* OsAl (Pm-3m), dissolved Co, rich limits from the elemental reference phases or the onset of spontaneous vacancy formation, neglecting secondary compound phases: PBEsol on r2SCAN geometries (remark: the same calculation in r2SCAN missed its lab check; this route is in doubt) activation energy for Os-vacancy-mediated diffusion at equilibrium under Os-rich conditions, referenced to the most stable site 4.27 eV, Q (V_Al mechanism, equilibrium, Os-rich, from the most stable site) 7.23 eV, Q (V_Os mechanism, equilibrium, Al-rich, from the most stable site) 3.56 eV, activation energy for Al-vacancy-mediated diffusion at equilibrium under Al-rich conditions, referenced to the most stable site 9.35 eV